Q: What does DFT (r2SCAN) give for tetragonal Ca2GeSiN4 (I-4)?
A: The powder SHG coefficient is 6.34 pm/V, the largest nonlinear optical coefficient d with fundamental and second harmonic polarised in the same direction is 8.66 pm/V and the Miller's delta is 0.106 pm/V.